Task: estimate the DFT (r2SCAN) result for Si: the Si(001) surface with 1 B, 1 Ge and 1 Si added, structure 4cddc2.
Answer: E − E_initial -2.15 eV